First-principles data

Q: What does hybrid DFT (HSE06) give for the Li$_{\mathrm{Zn}}$-V$_{\mathrm{Zn}}$ complex in wurtzite ZnO (charge -2, spin 1/2, about C1 symmetry, nucleus: Zn with 4 O at 1.93 to 1.99 Å, 3.48 Å from the atom with the most spin) (remark: the isotropic part lacks core polarization)?
A: The isotropic ⁶⁷Zn hyperfine coupling a is -1.38 MHz and the axial ⁶⁷Zn hyperfine coupling b (A∥ = a + 2b) is 0.09 MHz.